dissociation of adsorbed TaHF4 into TaF4* and H* on Al-terminated Al3Ta(110); r2SCAN+rVV10//rev-vdW-DF2 (remark: this method puts whole depositions too far uphill); ΔE of reaction with adsorbates at infinite separation 0.38 eV
monoclinic HfO2 in P21/c, C on O's site next to interstitial H, charge 0, spin 1/2, on the O site with 3 Hf at a mean 2.08 Å, about C1 symmetry, nucleus: Hf with 6 O at 2.08 to 2.21 Å, 1 C at 2.18 Å and 1 H at 2.24 Å, 2.18 Å from the atom with the most spin; r2SCAN on HSE06 geometries (remark: this charge is never the stable one); Voronoi spin population of the atom 0.013 electrons